Mg2InHf3Ir6 (Immm) | PET-OMat-S (machine-learned potential) | polycrystalline shear wave velocity 2.297 km s⁻¹ | Debye temperature (elastic) 299.6 K
CsRbTe (F-43m) | PBEsol | polycrystalline shear wave velocity 1.150 km s⁻¹ | Debye temperature (elastic) 101.7 K
Fe6BSiGe (P-6) | MACE-MPA-0 (machine-learned potential) | polycrystalline shear wave velocity 3.252 km s⁻¹ | Debye temperature (elastic) 489.6 K
HfSnGe2O8 (P2/m) | PBEsol | polycrystalline shear wave velocity 3.893 km s⁻¹ | Debye temperature (elastic) 583.1 K
BaRaTe6 (P-4) | PBEsol | polycrystalline shear wave velocity 1.748 km s⁻¹ | Debye temperature (elastic) 178.5 K
Ga2Al4P3Sb3 (P-4m2) | PBEsol | polycrystalline shear wave velocity 3.030 km s⁻¹ | Debye temperature (elastic) 346.3 K
K2AcSbSe4 (P2/m) | PBEsol | polycrystalline shear wave velocity 1.967 km s⁻¹ | Debye temperature (elastic) 207.0 K
LuAl2N3 (Imm2) | PBEsol | polycrystalline shear wave velocity 3.275 km s⁻¹ | Debye temperature (elastic) 474.8 K
Pb2Zn2Se3Te (Pm) | PBEsol | polycrystalline shear wave velocity 1.629 km s⁻¹ | Debye temperature (elastic) 178.9 K
CaCdCu4O6 (Pmm2) | MACE-MPA-0 (machine-learned potential) | polycrystalline shear wave velocity 2.159 km s⁻¹ | Debye temperature (elastic) 309.5 K
Mg2SnZnO4 (Pmm2) | rVV10 | polycrystalline shear wave velocity 2.674 km s⁻¹ | Debye temperature (elastic) 384.1 K
CdB2ZrS3O3 (P1) | HSE06 | polycrystalline shear wave velocity 2.448 km s⁻¹ | Debye temperature (elastic) 310.8 K
Cs2KInBr3Cl (Pm) | PBEsol | polycrystalline shear wave velocity 1.306 km s⁻¹ | Debye temperature (elastic) 128.2 K
Ba2Ca2Ag3AuBi4 (Cm) | PET-OMat-S (machine-learned potential) | polycrystalline shear wave velocity 1.484 km s⁻¹ | Debye temperature (elastic) 157.6 K
CdInAlSe3Te (P1) | PBEsol | polycrystalline shear wave velocity 1.817 km s⁻¹ | Debye temperature (elastic) 198.0 K
BeCd3Te2Se2 (Cmm2) | MACE-MPA-0+D3(BJ) (machine-learned potential) | polycrystalline shear wave velocity 1.656 km s⁻¹ | Debye temperature (elastic) 182.7 K
EuPtSn2Si (I4mm) | HSE06 | polycrystalline shear wave velocity 2.129 km s⁻¹ | Debye temperature (elastic) 248.8 K
Ni6AgSb (P-6m2) | PBEsol | polycrystalline shear wave velocity 2.489 km s⁻¹ | Debye temperature (elastic) 362.5 K
BaSrGaGe (Amm2) | HSE06 | polycrystalline shear wave velocity 2.161 km s⁻¹ | Debye temperature (elastic) 222.3 K
NbW3TiC5 (P3m1) | PBEsol | polycrystalline shear wave velocity 3.427 km s⁻¹ | Debye temperature (elastic) 521.6 K
Ta3Mn2Fe (P4/mmm) | r2SCAN | polycrystalline shear wave velocity 2.811 km s⁻¹ | Debye temperature (elastic) 386.4 K
Ir2Ni (Immm) | PBEsol | polycrystalline shear wave velocity 3.017 km s⁻¹ | Debye temperature (elastic) 426.6 K
Cu3AuAg (C2/c) | PBEsol | polycrystalline shear wave velocity 1.776 km s⁻¹ | Debye temperature (elastic) 249.9 K
Fe3Co4Ge (P4/mmm) | PBEsol | polycrystalline shear wave velocity 3.153 km s⁻¹ | Debye temperature (elastic) 470.5 K
InAl3As2Sb2 (Cm) | PBEsol | polycrystalline shear wave velocity 2.540 km s⁻¹ | Debye temperature (elastic) 280.6 K
Ba2SrPd6Sn3 (C2/m) | PET-MAD-S 1.6 (machine-learned potential) | polycrystalline shear wave velocity 1.764 km s⁻¹ | Debye temperature (elastic) 200.4 K
Nb3Cu (Cmmm) | r2SCAN | polycrystalline shear wave velocity 2.366 km s⁻¹ | Debye temperature (elastic) 312.1 K
RbLiCu2Br4 (I222) | HSEsol | polycrystalline shear wave velocity 1.141 km s⁻¹ | Debye temperature (elastic) 123.9 K
Mg2Zn3S4Se (Imm2) | PBEsol | polycrystalline shear wave velocity 2.630 km s⁻¹ | Debye temperature (elastic) 317.8 K
Al5PAsSb3 (R3m) | PBEsol | polycrystalline shear wave velocity 2.908 km s⁻¹ | Debye temperature (elastic) 325.2 K
BaGa2Te4 (Cccm) | PBEsol | polycrystalline shear wave velocity 1.590 km s⁻¹ | Debye temperature (elastic) 162.4 K
Cu2InGaSe4 (I-4) | PBEsol | polycrystalline shear wave velocity 2.129 km s⁻¹ | Debye temperature (elastic) 250.5 K